DFT results

Compound & Space group & Functional & Remark & Result & lab value \\
\hline
W2Mo5 & C2/m & EAM (force field) & - & shear modulus (Hill average) 133.3 GPa; Young's modulus (Hill average) 347.1 GPa; Poisson's ratio (Hill average) 0.302; longitudinal speed of sound in a polycrystal 6.075 km/s; transverse speed of sound in a polycrystal 3.234 km/s; elastic Debye temperature 428.9 K & - \\
NbTaLi₂N₄ & C2/m & LDA & - & shear modulus (Hill average) 107.1 GPa; Young's modulus (Hill average) 261.6 GPa; Poisson's ratio (Hill average) 0.222; longitudinal speed of sound in a polycrystal 6.469 km/s; transverse speed of sound in a polycrystal 3.869 km/s & - \\
PtNi4 & C2/m & EAM (force field) & - & shear modulus (Hill average) 72.24 GPa; Young's modulus (Hill average) 193.2 GPa & - \\
PdTiZr₂Si₄ & Pm & SevenNet-0 (machine-learned potential) & doubtful: it relaxed to a cell whose proportions differ from the given one's by over 8% & shear modulus (Hill average) 36.97 GPa; Young's modulus (Hill average) 101.2 GPa; Poisson's ratio (Hill average) 0.369 & - \\
AlLiNa₂F₆ & Fm-3m & SevenNet-0 (machine-learned potential) & - & shear modulus (Hill average) 30.70 GPa; Young's modulus (Hill average) 77.48 GPa; elastic constant C11 88.76 GPa; elastic constant C12 36.90 GPa; elastic constant C44 34.37 GPa; Poisson's ratio (Hill average) 0.262 & - \\
face-centered cubic ruthenium & - & PET-OMAD-S (machine-learned potential) & - & shear modulus (Hill average) 204.7 GPa; Young's modulus (Hill average) 508.0 GPa; elastic constant C11 545.4 GPa; elastic constant C12 217.6 GPa; elastic constant C44 237.5 GPa; Poisson's ratio (Hill average) 0.241 & Ru (P63/mmc): shear modulus 172 GPa, Young's modulus 413.7 GPa (annealed); Ru (hcp, P63/mmc): Poisson's ratio 0.25 (298 K, annealed) \\
MoWNbSi₆ & Fmm2 & PET-OMAD-S (machine-learned potential) & - & shear modulus (Hill average) 144.6 GPa; Young's modulus (Hill average) 346.4 GPa; Poisson's ratio (Hill average) 0.198; longitudinal speed of sound in a polycrystal 7.250 km/s; transverse speed of sound in a polycrystal 4.450 km/s; elastic Debye temperature 611.5 K & - \\
CaSr₂F₆ & P-3m1 & PET-MAD-S 1.6+D3(BJ) (machine-learned potential) & - & shear modulus (Hill average) 35.35 GPa; Young's modulus (Hill average) 92.13 GPa; elastic constant C11 123.1 GPa; elastic constant C12 53.64 GPa; elastic constant C13 56.49 GPa; elastic constant C33 122.3 GPa & - \\